Calculated properties

At the r²SCAN+rVV10 level, rhombohedral GdHBr (R3m) shows a mass per unit volume of 6.48 g/cm3, a decomposition energy ΔE_d (compound minus competing phases) of 203 meV/atom, an energy of cohesion of 3.91 eV atom⁻¹ and an electronic DOS g(E_F) of 0.11 per eV per atom.